TiSnP2I2 (space group Pm, #6) by rev-vdW-DF2 => density of states within about 0.2 eV of the Fermi energy 0.419 states/eV per atom
CsHgSb (space group P6_3/mmc, #194) by PBEsol (remark: doubtful) => elastic stiffness c44 9.72 GPa, ν_VRH 0.254, longitudinal wave speed c_L in a polycrystal 2.553 km/s, polycrystalline transverse sound velocity 1.466 km/s, Θ_D (elastic) 142.8 K
Ba2AlNbO6 (space group P4/mmm) by r²SCAN+D3(BJ)-ATM => mean atomic volume 12.8 A^3/atom
rutile SnO2, +2% isotropic strain within the (001) plane by LDA => (001) out-of-plane strain -1.332 %